- Cd2AsCl (space group P3m1, No. 156), -2% strain applied along the [0001] axis: PW91 cell volume per atom 31 A^3/atom
- Re4S3Se4Te (space group Cm, No. 8): r2SCAN+D3(BJ) cell volume per atom 20 A^3/atom
- Zn2SSe (space group P4/mmm): DFT (PBEsol) cell volume per atom 17 A^3/atom
- B2 TiZn, initial space group: Pmma: MACE-MPA-0 (machine-learned potential) cell volume per atom 15 A^3/atom